First-principles data

r²SCAN+rVV10 predicts that the (211) surface of antipolar orthorhombic (Pbca) ZrO2 (long axis a, bare, lowest termination found) (remark: not checked against measurements) has a surface energy of 1.48 J/m².
r²SCAN+rVV10 predicts that the (010) surface of polar orthorhombic (Pca21) Hf0.5Zr0.5O2 (polar axis c, bare, lowest termination found) (remark: not checked against measurements) has a surface energy of 2.04 J/m².